Calculated properties

With r2SCAN+rVV10, we obtain for one CH4 molecule on free-standing monolayer h-BN with a six-atom hole (one ring) whose 6 rim atoms each carry one H (in its physisorption well on the way out) a maximum atomic displacement in the sheet of 0.21 angstrom and a net magnetic moment of 0.00 Bohr magnetons.